Calculated properties

[MS-PBEl] ordered LiCl0.5Br0.5 in I-42d, #122, S-for-Cl substitution (SCl), 1 of 8 replaced: total spin magnetic moment of the cell = 1.002 Bohr magnetons, largest local spin magnetic moment μ_spin = 0.486 Bohr magnetons
[PBEsol+SOC] SiSe2 in P2_1/c, #14, Re-for-Si substitution (ReSi) (site 2 of 2), 1 of 8 replaced: total spin magnetic moment of the cell = 0.955 Bohr magnetons, largest local spin magnetic moment μ_spin = 0.543 Bohr magnetons, max. abs. orbital moment on a single atom = 0.056 Bohr magnetons
[r²SCAN+rVV10] Ag3NO3Se in R3c, #161, Co-for-Ag substitution (CoAg), 1 of 12 replaced (remark: doubtful: the moment doesn't fit the electron count, so bands are partly filled on this k-mesh): total spin magnetic moment of the cell = 2.917 Bohr magnetons, largest local spin magnetic moment μ_spin = 2.475 Bohr magnetons
[r²SCAN] ordered Sc0.875Al0.125N in P2/m, #10, neutral missing Sc atom (VSc) (site 1 of 5), supercell size: 32 atoms (remark: doubtful: the moment doesn't fit the electron count, so bands are partly filled on this k-mesh): total spin magnetic moment of the cell = 1.342 Bohr magnetons, largest local spin magnetic moment μ_spin = 0.290 Bohr magnetons
[GGA-PBEsol] La2TaN3O in Immm, #71, neutral missing N atom (VN) (next to 2 Ta), supercell size: 35 atoms (remark: doubtful): total spin magnetic moment of the cell = 0.132 Bohr magnetons, largest local spin magnetic moment μ_spin = 0.004 Bohr magnetons
[r²SCAN] CaV2O5 in P2_1/m, #11, Ag-for-vanadium substitution (Ag_{V}), 1 of 8 replaced: total spin magnetic moment of the cell = 2 Bohr magnetons, largest local spin magnetic moment μ_spin = 0.754 Bohr magnetons
[r²SCAN+D3(BJ)-ATM] LiSc2NbN4 in Fmm2, #42, neutral missing N atom (VN) (next to 2 Li, 2 Nb and 2 Sc), supercell size: 32 atoms: total spin magnetic moment of the cell = 1.014 Bohr magnetons, largest local spin magnetic moment μ_spin = 0.038 Bohr magnetons
[HSE] Cu4O3 in I41/amd, As substituting for O (site 2 of 2), 8.33% As (remark: doubtful): total spin magnetic moment of the cell = 3 Bohr magnetons, largest local spin magnetic moment μ_spin = 0.686 Bohr magnetons
[r²SCAN] Mg4Cd4S2AsTe5 in P2, #3, pair in the middle configuration: total spin magnetic moment of the cell = 2 Bohr magnetons, largest local spin magnetic moment μ_spin = 0.421 Bohr magnetons, pair interaction energy E_int (negative values indicate attraction) = 0.000 eV
[optB86b-vdW+U] Cu2O in Pn-3m, #224, Bi-for-Cu substitution (BiCu), 1 of 16 replaced (remark: doubtful: the moment doesn't fit the electron count, so bands are partly filled on this k-mesh): total spin magnetic moment of the cell = 1.834 Bohr magnetons, largest local spin magnetic moment μ_spin = 0.534 Bohr magnetons
[r²SCAN+D3(BJ)] Ba3VO5 in I4/mcm, #140, Sr-for-Ba substitution (Sr_{Ba}) (10-fold site), 1 of 12 replaced: total spin magnetic moment of the cell = 4 Bohr magnetons, largest local spin magnetic moment μ_spin = 0.740 Bohr magnetons
[HSE] MgMoF6 in R-3, #148, neutral Ar in an interstitial position (Ar_{i}), supercell size: 32 atoms: total spin magnetic moment of the cell = 8 Bohr magnetons, largest local spin magnetic moment μ_spin = 1.733 Bohr magnetons
[r²SCAN+D3(BJ)-ATM] GaAl4B3N8 in Cm, #8, neutral missing N atom (VN) (site 5 of 8), supercell size: 48 atoms: total spin magnetic moment of the cell = 1 Bohr magnetons, largest local spin magnetic moment μ_spin = 0.059 Bohr magnetons
[GGA-PBEsol] In2S3 in P-1, #2, P-for-S substitution (PS) (site 1 of 3), 1 of 18 replaced (remark: doubtful): total spin magnetic moment of the cell = 0.317 Bohr magnetons, largest local spin magnetic moment μ_spin = 0.091 Bohr magnetons
[r²SCAN+rVV10] CuAlTe2 in I-42d, #122, Ta-for-Al substitution (TaAl), 1 of 8 replaced: total spin magnetic moment of the cell = 2 Bohr magnetons, largest local spin magnetic moment μ_spin = 1.292 Bohr magnetons
[r²SCAN-L] MnHfF6 in Fm-3m, #225, Nb-for-Hf substitution (NbHf), 1 of 4 replaced: total spin magnetic moment of the cell = 21 Bohr magnetons, largest local spin magnetic moment μ_spin = 4.633 Bohr magnetons
[optB88-vdW] InGaAl2S6 in R3, #146, Sn-for-Al substitution (SnAl) (site 1 of 2), 1 of 6 replaced (remark: doubtful: the moment doesn't fit the electron count, so bands are partly filled on this k-mesh): total spin magnetic moment of the cell = 0.582 Bohr magnetons, largest local spin magnetic moment μ_spin = 0.126 Bohr magnetons
[GGA-PBEsol] SrYCuSe3 in Cmcm, #63, Mn-for-Cu substitution (MnCu), 1 of 6 replaced (remark: doubtful: the moment doesn't fit the electron count, so bands are partly filled on this k-mesh): total spin magnetic moment of the cell = 4.215 Bohr magnetons, largest local spin magnetic moment μ_spin = 3.576 Bohr magnetons
[DFT-LDA] MnTe2S6 in C2/m, #12, neutral missing S atom (VS) (next to 1 Mn), supercell size: 27 atoms: total spin magnetic moment of the cell = 9.046 Bohr magnetons, largest local spin magnetic moment μ_spin = 3.783 Bohr magnetons
[r²SCAN] LiLa2RuO6 in P2_1/c, #14, neutral La antisite on the Ru site (LaRu), supercell size: 40 atoms (remark: not the ground state): total spin magnetic moment of the cell = 7 Bohr magnetons
[r²SCAN] HfSHBr, In-for-Hf substitution (InHf) in a sheet, 1 of 9 replaced (remark: doubtful): total spin magnetic moment of the cell = 0.500 Bohr magnetons, largest local spin magnetic moment μ_spin = 0.035 Bohr magnetons
[DFT-LDA] In3Al3B2N8 in Cmm2, #35, neutral missing N atom (VN) (site 4 of 4), supercell size: 32 atoms (remark: doubtful: the moment doesn't fit the electron count, so bands are partly filled on this k-mesh): total spin magnetic moment of the cell = 0.510 Bohr magnetons, largest local spin magnetic moment μ_spin = 0.054 Bohr magnetons
[r²SCAN+rVV10] Bi2Fe4O9 in Pbam, #55, S-for-O substitution (SO) (site 3 of 4), 1 of 18 replaced (remark: not the ground state): total spin magnetic moment of the cell = 40 Bohr magnetons, largest local spin magnetic moment μ_spin = 4.071 Bohr magnetons
[GGA-PBEsol] Ca2Mg2CuP3 in P6_3/mmc, #194, neutral missing P atom (VP) (7-fold site), supercell size: 48 atoms (remark: doubtful: the moment doesn't fit the electron count, so bands are partly filled on this k-mesh): total spin magnetic moment of the cell = 0.588 Bohr magnetons, largest local spin magnetic moment μ_spin = 0.023 Bohr magnetons
[DFT-LDA] RhF3 in Fd-3m, #227, neutral missing Rh atom (VRh), supercell size: 32 atoms: total spin magnetic moment of the cell = 2.993 Bohr magnetons, largest local spin magnetic moment μ_spin = 0.677 Bohr magnetons
[GGA-PBEsol] AcCN2F in P21/m, B substituting for C, 1 in 6: total spin magnetic moment of the cell = 0.999 Bohr magnetons, largest local spin magnetic moment μ_spin = 0.177 Bohr magnetons
[r²SCAN+rVV10] Na3ScF6 in P2_1/c, #14, Se-for-F substitution (SeF) (site 1 of 3), 1 of 24 replaced: total spin magnetic moment of the cell = 1 Bohr magnetons, largest local spin magnetic moment μ_spin = 0.627 Bohr magnetons
[r²SCAN] PbBiO2F in P21/m, In substituting for Pb, 1 in 6: total spin magnetic moment of the cell = 0.999 Bohr magnetons, largest local spin magnetic moment μ_spin = 0.317 Bohr magnetons
[HLE17] CoC4N2H4Cl2, As-for-C substitution (AsC) in a sheet, 1 of 8 replaced (remark: doubtful: the moment doesn't fit the electron count, so bands are partly filled on this k-mesh): total spin magnetic moment of the cell = 2.42 Bohr magnetons, largest local spin magnetic moment μ_spin = 1.124 Bohr magnetons
[GGA-PBEsol] Na2PtTe2 in Cmc2_1, #36, As-for-Te substitution (AsTe) (5-fold site), 1 of 12 replaced (remark: doubtful: the moment doesn't fit the electron count, so bands are partly filled on this k-mesh): total spin magnetic moment of the cell = 0.778 Bohr magnetons, largest local spin magnetic moment μ_spin = 0.178 Bohr magnetons
[r²SCAN] ordered In0.25Al0.75N in R3m, #160, Cd-for-Al substitution (CdAl) (site 1 of 3), 1 of 12 replaced (remark: doubtful: the moment doesn't fit the electron count, so bands are partly filled on this k-mesh): total spin magnetic moment of the cell = 0.750 Bohr magnetons, largest local spin magnetic moment μ_spin = 0.184 Bohr magnetons
[GGA-PBEsol] KAlSiO4 in I-4, #82, neutral Si self-interstitial (Si_{i}), supercell size: 28 atoms: total spin magnetic moment of the cell = 2 Bohr magnetons, largest local spin magnetic moment μ_spin = 0.520 Bohr magnetons